Simulation summary

Q: What does HSE03 give for the (110) surface of AgCu3 (space group P4/mmm) (9.5 Å film)?
A: The average DOS within approximately ±0.2 eV of the Fermi level is 0.214 states/eV per atom.

Task: estimate the DFT (PBEsol) result for the (100) surface of BaCu2Sb2 (space group P4/nmm) (9.3 Å film).
Answer: average DOS within approximately ±0.2 eV of the Fermi level 0.428 states/eV per atom

Task: estimate the r2SCAN+rVV10 result for the (010) surface of orthorhombic TiCoP (space group Pnma, orthorhombic) (3.5 Å thick).
Answer: average DOS within approximately ±0.2 eV of the Fermi level 1.003 states/eV per atom

Q: What does hybrid DFT (HSE06) give for the (010) surface of orthorhombic V3C (space group Pnma, orthorhombic) (6.5 Å thick)?
A: The average DOS within approximately ±0.2 eV of the Fermi level is 0.453 states/eV per atom.

Q: What does HISS give for the (110) surface of tetragonal Zr4NiZn3 (space group P4/mmm, tetragonal) (6.9 Å thick)?
A: The average DOS within approximately ±0.2 eV of the Fermi level is 0.726 states/eV per atom.

Q: What does r2SCAN+SOC give for the (10-10) surface of Mg3Y3Pt2Al (space group P-62m) (19.3 Å film) (remark: doubtful)?
A: The average DOS within approximately ±0.2 eV of the Fermi level is 0.672 states/eV per atom.

Q: What does TASK give for the (0001) surface of trigonal Au2ZnGa2 (space group P-3m1, trigonal) (5.3 Å thick)?
A: The average DOS within approximately ±0.2 eV of the Fermi level is 0.436 states/eV per atom.

Task: estimate the hybrid DFT (HSE06) result for the (110) surface of tetragonal Mn2AlSi (space group P4/mmm, tetragonal) (8.1 Å thick).
Answer: average DOS within approximately ±0.2 eV of the Fermi level 0.426 states/eV per atom, spin polarization near the Fermi level -44.75 % and largest atomic spin magnetic moment 3.770 Bohr magnetons

Task: estimate the rVV10 result for a sheet of Mo2Se3Te (space group Pm) (2 layers).
Answer: average DOS within approximately ±0.2 eV of the Fermi level 0.227 states/eV per atom

Task: estimate the r2SCAN+SOC result for the (11-20) surface of rhombohedral PtAu3 (space group R-3m, rhombohedral) (4.3 Å thick) (remark: doubtful).
Answer: average DOS within approximately ±0.2 eV of the Fermi level 0.626 states/eV per atom

Q: What does DFT (LDA) give for the (10-11) surface of rhombohedral Ta4Mo (space group R-3m, rhombohedral) (11.5 Å thick)?
A: The average DOS within approximately ±0.2 eV of the Fermi level is 1.034 states/eV per atom.

Q: What does hybrid DFT (HSE06) give for the (10-10) surface of La2PdAl6 (space group P-3m1) (21.0 Å film)?
A: The average DOS within approximately ±0.2 eV of the Fermi level is 0.461 states/eV per atom.

Q: What does DFT (PBEsol) give for the (11-20) surface of rhombohedral La2Rh (space group R-3m, rhombohedral) (4.2 Å thick)?
A: The average DOS within approximately ±0.2 eV of the Fermi level is 1.433 states/eV per atom.

Q: What does DFT (r2SCAN) give for the (111) surface of Cr (space group Pm-3n) (5.5 Å film)?
A: The average DOS within approximately ±0.2 eV of the Fermi level is 0.978 states/eV per atom.

Task: estimate the DFT (r2SCAN) result for the (110) surface of tetragonal La5PtZn4 (space group P4/mmm, tetragonal) (10.4 Å thick).
Answer: average DOS within approximately ±0.2 eV of the Fermi level 0.798 states/eV per atom

Q: What does DFT (PBEsol) give for the (110) surface of MnFe5Ni4 (space group P4mm) (6.9 Å film)?
A: The average DOS within approximately ±0.2 eV of the Fermi level is 1.111 states/eV per atom, the spin polarization near the Fermi level is -44.21 % and the largest atomic spin magnetic moment is 3.866 Bohr magnetons.

Task: estimate the DFT (r2SCAN) result for the (001) surface of tetragonal rubidium (Rb) (space group I4/mmm, tetragonal) (21.3 Å thick).
Answer: average DOS within approximately ±0.2 eV of the Fermi level 0.928 states/eV per atom

Task: estimate the MS0 result for the (110) surface of tetragonal W5Mo (space group P4/mmm, tetragonal) (8.9 Å thick) (remark: doubtful).
Answer: average DOS within approximately ±0.2 eV of the Fermi level 0.795 states/eV per atom

Q: What does mBEEF give for the (101) surface of Y5Au4Al (space group P4/mmm) (13.9 Å film)?
A: The average DOS within approximately ±0.2 eV of the Fermi level is 0.672 states/eV per atom.

Q: What does DFT (r2SCAN) give for the (100) surface of tetragonal YbMn2Ge2 (space group I4/mmm, tetragonal) (3.9 Å thick) (remark: 4f moments left out)?
A: The average DOS within approximately ±0.2 eV of the Fermi level is 0.598 states/eV per atom, the spin polarization near the Fermi level is -37.78 % and the largest atomic spin magnetic moment is 3.525 Bohr magnetons.

Task: estimate the DFT (r2SCAN) result for the (11-20) surface of rhombohedral CaRuGa2 (space group R-3m, rhombohedral) (4.2 Å thick).
Answer: average DOS within approximately ±0.2 eV of the Fermi level 0.645 states/eV per atom

Q: What does optB88-vdW give for tetragonal LaZr2Ir2 (space group I4/mmm, tetragonal)?
A: The average DOS within approximately ±0.2 eV of the Fermi level is 0.754 states/eV per atom.

Q: What does DFT (PBEsol) give for the (110) surface of tetragonal Y2ZnIn (space group P4/mmm, tetragonal) (5.1 Å thick) (remark: doubtful)?
A: The average DOS within approximately ±0.2 eV of the Fermi level is 1.225 states/eV per atom.

Task: estimate the DFT (PBEsol) result for hexagonal La3Rh2NiSn3 (space group P-62m, hexagonal).
Answer: average DOS within approximately ±0.2 eV of the Fermi level 0.577 states/eV per atom, isotropic shear modulus μ (Hill approximation) 43.29 GPa, Hill-averaged Young's modulus 113.6 GPa, elastic stiffness coefficient c11 147.8 GPa, elastic stiffness coefficient c12 71.75 GPa and elastic stiffness coefficient c13 77.58 GPa

Q: What does hybrid DFT (HSE06) give for the (001) surface of orthorhombic ZrIrGa2 (space group Cmcm, orthorhombic) (12.8 Å thick) (remark: doubtful)?
A: The average DOS within approximately ±0.2 eV of the Fermi level is 0.200 states/eV per atom.

Task: estimate the r2SCAN+rVV10 result for the (11-20) surface of CoAg2Cu (space group R3m) (8.1 Å film).
Answer: average DOS within approximately ±0.2 eV of the Fermi level 0.413 states/eV per atom, spin polarization near the Fermi level -27.60 % and largest atomic spin magnetic moment 2.053 Bohr magnetons

Q: What does r2SCAN+SOC give for the (10-10) surface of hexagonal Pt5Al (space group P-62m, hexagonal) (16.6 Å thick)?
A: The average DOS within approximately ±0.2 eV of the Fermi level is 0.881 states/eV per atom.

Q: What does r2SCAN+SOC give for the (11-20) surface of rhombohedral HfTa2MoC3 (space group R3m, rhombohedral) (7.8 Å thick)?
A: The average DOS within approximately ±0.2 eV of the Fermi level is 0.537 states/eV per atom.

Task: estimate the DFT (PBEsol) result for Nb5Mo4Fe (space group P4/mmm).
Answer: average DOS within approximately ±0.2 eV of the Fermi level 0.631 states/eV per atom, spin polarization near the Fermi level 6.13 %, isotropic shear modulus μ (Hill approximation) 81.05 GPa, Hill-averaged Young's modulus 217.3 GPa, elastic stiffness coefficient c11 394.1 GPa and elastic stiffness coefficient c12 142.7 GPa

Q: What does r2SCAN+D3(BJ) give for a 2D form of monoclinic SnTaVS6 (space group Cm, monoclinic) (2-layer) (remark: doubtful: the average over energy may be far from the value at the Fermi level itself, and can even change the other way)?
A: The average DOS within approximately ±0.2 eV of the Fermi level is 0.139 states/eV per atom.

Task: estimate the DFT (r2SCAN) result for the (100) surface of tetragonal Sc5GaTe4 (space group I4/m, tetragonal) (9.1 Å thick).
Answer: average DOS within approximately ±0.2 eV of the Fermi level 0.671 states/eV per atom

Task: estimate the HSE12s+SOC result for the (110) surface of SrCa2Au (space group P4mm) (10.6 Å film).
Answer: average DOS within approximately ±0.2 eV of the Fermi level 0.759 states/eV per atom